- SnF2 (Fm-3m, no. 225): SevenNet-l3i5 (machine-learned potential) energy relative to the P41212 structure 72.60 meV/atom
- quartz (SiO2) (P3_121, no. 152): rigid-ion Morse (force field) energy relative to the P41212 structure -58.11 meV/atom